DFT results

Calculations on the Σ21 (4-21)[11-2] symmetric tilt grain boundary in bcc Mo with DFT (r2SCAN) yield a minimum Mo-Mo internuclear distance of 2.42 Å.